First-principles data

formula & system & theory & remark & result \\
\hline
one F atom replacing one O atom in amorphous In-Ga-Zn oxide (In:Ga:Zn atomic ratio 1:1:2) & site: O, original coordination: 2 Zn (1.92, 1.95 Å) + 1 In (2.11 Å), Fermi level: CBM, reference states: ½F2 and ½O2 & DD-PBE0 & a learned potential made the glass; not checked against measurements; one site in one model & formation energy (charge +1) -0.60 eV \\
MoCl(ads) on O-precovered Mo(110) with an O areal density of 10.7 × 10^14 cm⁻² & slab cell with a surface area of 1.12 nm² & optB88-vdW//rev-vdW-DF2 & the same calculation in rev-vdW-DF2 missed its lab check on clean surfaces; the layer rearranges into a higher form than its reference, and a lower one may exist; the layer has a lower arrangement that the search missed & formation energy (against Mo(s), HCl(g) and H2(g)) -0.14 eV; change in adsorption energy from the clean surface (positive if weaker) 0.72 eV \\
one F atom replacing one O atom in amorphous In-Ga-Zn oxide (In:Ga:Zn atomic ratio 3:1:2) & host O site with Ga/Zn/In/In neighbours originally at 1.88/2.01/2.10/2.16 Å, EF at CB minimum, w.r.t. ½F2 and ½O2 & HISS & a learned potential made the glass; not checked against measurements; one site in one model; may include the glass's own relaxation & formation energy (charge +1) -0.48 eV \\
Cl on O's site in amorphous InGaZnO4 & mean over sites, Fermi level at the conduction band minimum, against ½Cl2 and ½O2 & HISS & a learned potential made the glass; not checked against measurements & formation energy (charge +1) 2.23 eV \\
MoH2Cp adsorbed on Mo/Si-terminated tetragonal MoSi2(110) & - & optB88-vdW//rev-vdW-DF2 & the same calculation in rev-vdW-DF2 missed its lab check & formation energy (against Mo(s), CH4(g) and H2(g)) 3.91 eV \\
SiH3 adsorbed on Co/Si-terminated CoSi2(110) & - & r2SCAN+rVV10//rev-vdW-DF2 & the same calculation in rev-vdW-DF2 missed its lab check & formation energy (against SiH4(g) and H2(g)) -1.23 eV \\
Rh(CCHCHCHCH)(CO)2 (with cyclic CCHCHCHCH) adsorbed on the Rh(211) slab & - & optB88-vdW//rev-vdW-DF2 & the same calculation in rev-vdW-DF2 missed its lab check & formation energy (against Rh(s), CH4(g), H2O(g) and H2(g)) 6.02 eV \\
ring-C6 adsorbed on Al/Rh-terminated RhAl(110) & ring-C6: a ring of bare carbon atoms & r2SCAN+rVV10//rev-vdW-DF2 & the same calculation in rev-vdW-DF2 missed its lab check & formation energy (against CH4(g) and H2(g)) 14.12 eV \\